First-principles data

[HSE06 at r2SCAN's lattice] cubic In2O3, N substituting for O (NO), charge state -1, C1 symmetry: mean distance from N to 4 In neighbours (for the defect's N) = 2.130 Å
[PBEsol at r2SCAN's lattice] zinc-blende InP (F-43m), N on P's site, charge 0, Td symmetry: mean distance from N to 4 In neighbours (for the defect's N, 64-site cell, one k-point) = 2.257 Å